Computed values

RPBE//rev-vdW-DF2 predicts that the reaction cod* → cyclo[CCH2CH2CHCHCH2CH2CH]* + H* on Al-terminated θ-CuAl2(001) (cod: 1,5-cyclooctadiene) has an E$_{TS}$ − E$_{IS}$, with the adsorbed reactant as initial state of 1.75 eV and a transition-state energy relative to the gas-phase reactant of 1.46 eV.

optB88-vdW//rev-vdW-DF2 gives the splitting of surface-bound RhH into adsorbed rhodium and hydrogen atoms on Rh(111) (remark: the same calculation in rev-vdW-DF2 missed its lab check) an E$_{TS}$ − E$_{IS}$, with the adsorbed reactant as initial state of 0.26 eV.

r²SCAN+rVV10//rev-vdW-DF2 gives the reaction Zn(iPr-amd)(C2H5)* → Zn(C2H5)* + iPr-amd* on Co(0001) (iPr-amd: N,N'-diisopropylacetamidinate) (remark: the same calculation in rev-vdW-DF2 missed its lab check) an E$_{TS}$ − E$_{IS}$, with the adsorbed reactant as initial state of 0.15 eV and a transition-state energy relative to the gas-phase reactant of -2.49 eV.

RPBE//rev-vdW-DF2 predicts that the transformation of surface-bound Ti(NH$_3$)Cl$_2$ into surface-bound Ti(HCl)(NH$_2$)Cl on the nitrogen/titanium-terminated (100) face of TiN has an E$_{TS}$ − E$_{IS}$, with the adsorbed reactant as initial state of 1.61 eV.

r²SCAN+rVV10//rev-vdW-DF2 predicts that the reaction Ta(cyclo[CCHCHCHCH])(CO)4* → Ta(CO)4* + cyclo[CCHCHCHCH]* on Al-terminated Al3Ta(110) (remark: the same calculation in rev-vdW-DF2 missed its lab check) has an E$_{TS}$ − E$_{IS}$, with the adsorbed reactant as initial state of 0.38 eV.

rev-vdW-DF2 predicts that splitting of chemisorbed Mo(CH$_2$CHCHCH) into a molybdenum adatom and adsorbed CH$_2$CHCHCH on Mo(110) (remark: this method missed its lab check) has an E$_{TS}$ − E$_{IS}$, with the adsorbed reactant as initial state of 0.63 eV.

optB88-vdW//rev-vdW-DF2 predicts that the reaction dmpd* → CH3C(CH)CHC(CH2)CH3* + H* on Ru(10-15) (dmpd: 2,4-dimethylpentadienyl) (remark: the same calculation in rev-vdW-DF2 missed its lab check) has an E$_{TS}$ − E$_{IS}$, with the adsorbed reactant as initial state of 0.83 eV.

r²SCAN+rVV10//rev-vdW-DF2 gives SiCl$_2$SiCl$_3$* → SiCl$_3$* + SiCl$_2$* over the Si-terminated (011) facet of IrSi (b < a < c) (remark: the same calculation in rev-vdW-DF2 missed its lab check; the barrier may be too low, as DFT didn't follow the whole path) an E$_{TS}$ − E$_{IS}$, with the adsorbed reactant as initial state of 0.55 eV.

r²SCAN+rVV10//rev-vdW-DF2 gives dissociation of adsorbed CH$_3$I into CH$_3$* and I* on Si-terminated CoSi$_2$(111) (remark: the same calculation in rev-vdW-DF2 missed its lab check) an E$_{TS}$ − E$_{IS}$, with the adsorbed reactant as initial state of 0.77 eV and a transition-state energy relative to the gas-phase reactant of 0.11 eV.

r²SCAN+rVV10//rev-vdW-DF2 predicts that the loss of one H atom from adsorbed CH$_2$C to the Al/Co-terminated CoAl(110) surface, leaving CHC* and H* (remark: the same calculation in rev-vdW-DF2 missed its lab check; the slab's lower magnetic state isn't used) has an E$_{TS}$ − E$_{IS}$, with the adsorbed reactant as initial state of 0.91 eV.

RPBE//rev-vdW-DF2 predicts that CH$_2$CCCHCHCHCC(ads) → CH$_2$CCCHCHCH(ads) + C2(ads) on mixed-terminated (Al/Ir) IrAl(110) has an E$_{TS}$ − E$_{IS}$, with the adsorbed reactant as initial state of 1.28 eV.

RPBE//rev-vdW-DF2 gives dissociation of adsorbed Nb(CH$_3$)$_3$Cl into Nb(CH$_3$)$_3$* and Cl* on Si-terminated NbSi$_2$(10$\bar{1}$2) (remark: the barrier may be far too high, as the path may not begin at the reactant's lowest pose) an E$_{TS}$ − E$_{IS}$, with the adsorbed reactant as initial state of 0.54 eV.

r²SCAN+rVV10//rev-vdW-DF2 predicts that dissociation of adsorbed CH$_2$N into HCN* and H* on Si-terminated NiSi$_2$(111) (remark: the same calculation in rev-vdW-DF2 missed its lab check; the barrier may be too low, as DFT didn't follow the whole path) has an E$_{TS}$ − E$_{IS}$, with the adsorbed reactant as initial state of 1.30 eV.

optB88-vdW//rev-vdW-DF2 predicts that the reaction Mo((CH3)3CN)2(N(CH3)2)* → Mo((CH3)3CN)2* + N(CH3)2* on Si-terminated Mo3Si(110) (remark: the same calculation in rev-vdW-DF2 missed its lab check) has an E$_{TS}$ − E$_{IS}$, with the adsorbed reactant as initial state of 0.55 eV.

r²SCAN+rVV10//rev-vdW-DF2 gives the reaction NiO(EtCp)* → Ni(EtCp)* + O* on Ni(111) (remark: the same calculation in rev-vdW-DF2 missed its lab check) an E$_{TS}$ − E$_{IS}$, with the adsorbed reactant as initial state of 0.29 eV.

r²SCAN+rVV10//rev-vdW-DF2 gives the loss of one Cl atom from adsorbed Si$_2$Cl$_6$ to the Co/Si-terminated CoSi(100) surface, leaving SiCl$_2$SiCl$_3$* and Cl* (remark: the same calculation in rev-vdW-DF2 missed its lab check; the slab's lower magnetic state isn't used) an E$_{TS}$ − E$_{IS}$, with the adsorbed reactant as initial state of 0.21 eV and a transition-state energy relative to the gas-phase reactant of -1.65 eV.

optB88-vdW//rev-vdW-DF2 predicts that the reaction Ta(CH3C(CH2)(CH3)N)(N(CH3)2)3* → Ta(N(CH3)2)3* + CH3C(CH2)(CH3)N* on Si-terminated TaSi2(10-12) (remark: the same calculation in rev-vdW-DF2 missed its lab check; the barrier may be far too high, as the path may not begin at the reactant's lowest pose) has an E$_{TS}$ − E$_{IS}$, with the adsorbed reactant as initial state of 2.08 eV.

RPBE//rev-vdW-DF2 predicts that dissociation of adsorbed CH$_2$N into CH$_2$* and N* on Al-terminated Al$_3$Ti(110) has an E$_{TS}$ − E$_{IS}$, with the adsorbed reactant as initial state of 1.19 eV.

rev-vdW-DF2 predicts that the reaction MoH2(Cp)* → MoH(Cp)* + H* on Mo/N-terminated β-Mo2N(001) (remark: this method missed its lab check) has an E$_{TS}$ − E$_{IS}$, with the adsorbed reactant as initial state of 0.38 eV.

r²SCAN+rVV10//rev-vdW-DF2 gives the formation of SiBr$_2$Cl* and an adsorbed bromine atom from SiBr$_3$Cl* on silicon-terminated C49-type TiSi$_2$(021) (Miller indices for a < c < b) (remark: the same calculation in rev-vdW-DF2 missed its lab check; DFT didn't follow the whole path) an E$_{TS}$ − E$_{IS}$, with the adsorbed reactant as initial state of 0.53 eV and a transition-state energy relative to the gas-phase reactant of 0.09 eV.

RPBE//rev-vdW-DF2 predicts that HCl* dissociation to Cl* and H* on the Ni/Si-terminated NiSi(111) surface has an E$_{TS}$ − E$_{IS}$, with the adsorbed reactant as initial state of 0.14 eV and a transition-state energy relative to the gas-phase reactant of 0.18 eV.

rev-vdW-DF2 gives the elementary step *SiF → *F + *Si on the Si-terminated tetragonal WSi$_2$(112) surface (remark: this method missed its lab check; the surface itself rearranges) an E$_{TS}$ − E$_{IS}$, with the adsorbed reactant as initial state of 0.69 eV.

RPBE//rev-vdW-DF2 gives CH$_2$OH(ads) → CH$_2$(ads) + OH(ads) on mixed-terminated (Al/Rh) RhAl(110) an E$_{TS}$ − E$_{IS}$, with the adsorbed reactant as initial state of 0.57 eV.

rev-vdW-DF2 gives scission of Al(C$_2$H$_5$)$_2$Cl* into Al(C$_2$H$_5$)$_2$* and Cl* on γ-TiAl(110) terminated by Al (remark: this method missed its lab check; a reactant or product has no intact minimum) an E$_{TS}$ − E$_{IS}$, with the adsorbed reactant as initial state of 0.22 eV and a transition-state energy relative to the gas-phase reactant of -1.28 eV.

r²SCAN+rVV10//rev-vdW-DF2 gives dissociation of adsorbed SiH$_2$F$_2$ into adsorbed SiHF$_2$ and an adsorbed H atom on Ni-terminated δ-Ni$_2$Si(100) (axes b < a < c) (remark: the same calculation in rev-vdW-DF2 missed its lab check; it probably has a faster way to split) an E$_{TS}$ − E$_{IS}$, with the adsorbed reactant as initial state of 0.16 eV and a transition-state energy relative to the gas-phase reactant of -1.97 eV.

RPBE//rev-vdW-DF2 gives the reaction cyclo[CH(CH3)CH2CH2CH2CH2]* → cyclo[C(CH3)CH2CH2CH2CH2]* + H* on Pt(111) (remark: the reactant is unbound in this method, so this means little) an E$_{TS}$ − E$_{IS}$, with the adsorbed reactant as initial state of 1.17 eV.

rev-vdW-DF2 gives the reaction (Cp)* → cyclo[CCHCHCHCH]* + H* on Ir(211) (remark: this method missed its lab check) an E$_{TS}$ − E$_{IS}$, with the adsorbed reactant as initial state of 1.16 eV.

rev-vdW-DF2 gives Al(CH$_2$CHCH$_2$)(C$_2$H$_5$)$_2$(ads) → Al(C$_2$H$_5$)$_2$(ads) + CH$_2$CHCH$_2$(ads) on mixed-terminated (Al/Ni) NiAl(110) (remark: this method missed its lab check) an E$_{TS}$ − E$_{IS}$, with the adsorbed reactant as initial state of 0.15 eV and a transition-state energy relative to the gas-phase reactant of -1.33 eV.

RPBE//rev-vdW-DF2 gives SiHBr$_3$* → SiBr$_3$* + H* on W(110) (remark: it probably has a faster way to split; the saddle is mainly another motion than the bond's breaking; the reactant is unbound in this method, so this means little; the top lies below the separated reactants or products) an E$_{TS}$ − E$_{IS}$, with the adsorbed reactant as initial state of -0.19 eV.

rev-vdW-DF2 predicts that the loss of one H atom from adsorbed CH$_3$CH to the Al/Sc-terminated Al$_3$Sc(111) surface, leaving CH$_3$C* and H* (remark: this method missed its lab check) has an E$_{TS}$ − E$_{IS}$, with the adsorbed reactant as initial state of 1.28 eV.

RPBE//rev-vdW-DF2 predicts that the reaction HCN* → CH* + N* on Hf/N-terminated HfN(100) (remark: the program warned about an electronic state; a much lower path may exist) has an E$_{TS}$ − E$_{IS}$, with the adsorbed reactant as initial state of 2.73 eV and a transition-state energy relative to the gas-phase reactant of 1.44 eV.

RPBE//rev-vdW-DF2 predicts that the reaction Al(N(CH3)2)3F* → Al(N(CH3)2)3* + F* on Al-terminated RuAl(100) has an E$_{TS}$ − E$_{IS}$, with the adsorbed reactant as initial state of 0.38 eV.